compound & functional & remark & electronic reaction energy [eV] & reaction free energy with each gas at 1 bar (200 °C) [eV] & reaction free energy with each gas at 1 bar (300 °C) [eV] & reaction free energy with each gas at 1 bar (400 °C) [eV] \\
\hline
the reaction MoO2F2(g) + 6 HCOOH(g) → Mo(s) + 6 CO2(g) + 3 H2(g) + 2 H2O(g) + 2 HF(g) & r2SCAN+rVV10//rev-vdW-DF2 & this method missed its lab check, putting depositions too far uphill & 0.66 & -3.28 & -3.97 & -4.67 \\